Task: estimate the GGA-PBEsol result for monoclinic RbAgS3 in C2/c, #15.
Answer: hole effective mass mh* harmonically averaged over directions 1.331 m0

Q: What does r²SCAN give for orthorhombic W2S2TeSe in Imm2, #44 (remark: doubtful: it includes the strain energy of another functional's geometry)?
A: The enthalpy of formation is -0.58 eV atom⁻¹.

Task: estimate the r2SCAN+SOC result for cubic Ca2AgIn in Fm-3m, #225.
Answer: electronic DOS in a window of about ±0.4 eV centered on the Fermi energy 0.588 states/eV per atom

Task: estimate the AM05 result for Cu4Zn5 in I4/mmm.
Answer: electronic DOS in a window of about ±0.2 eV centered on the Fermi energy 0.211 states/eV per atom

Task: estimate the r2SCAN+rVV10 result for tetragonal Pt4NiAg in P4/mmm, #123.
Answer: calculated E_gap 0.00 eV

Q: What does HSE give for the (111) surface of CdO in Pm-3n (7.2 Å film)?
A: The surface formation energy is 0.60 J m⁻².
In experiments on CdO (Fm-3m), the mean surface energy is 0.5 J/m² (rough surface enthalpy from heat of dissolution of powder, heat of solution calorimetry).

Task: estimate the LDA result for a neutral vacancy on the Cu sublattice (12-fold site) in hexagonal Cu2Si in P-62m, #189 (supercell of 27 atoms).
Answer: electronic DOS in a window of about ±0.4 eV centered on the Fermi energy 0.268 states/eV per atom

Task: estimate the PBEsol+DMFT result for a neutral Hf-on-Fe antisite in rhombohedral Hf2MoFe3 in R-3m, #166 (supercell of 24 atoms) (remark: not the ground state).
Answer: highest long-lived on-site d-electron moment in the paramagnetic (PM) phase 0.747 μ_B and highest instantaneous on-site magnetic moment of the d electrons 1.957 μ_B

Task: estimate the PET-OMat-S (machine-learned potential) result for the (001) surface of CrSi2 in Fddd (10.5 Å film).
Answer: surface formation energy 1.55 J m⁻²

Task: estimate the r²SCAN result for a Hg atom occupying an In lattice site in tetragonal SrScPt2In in I-4m2, #119 (1 out of 5).
Answer: energy of substitution 0.65 eV

Q: What does MACE-MPA-0 (machine-learned potential) give for a neutral Bi-on-Mn antisite in orthorhombic MnBiS2Cl in Pnma, #62 (40-site supercell, all Δμ = 0 relative to the elemental phases) (remark: not the ground state)?
A: The defect formation energy is 0.93 eV.

Q: What does r²SCAN give for a (100)-oriented surface of tetragonal LaRu2GeP in I4mm, #107 (d_slab = 4.1 Å) (remark: doubtful)?
A: The electronic DOS in a window of about ±0.2 eV centered on the Fermi energy is 0.787 states/eV per atom.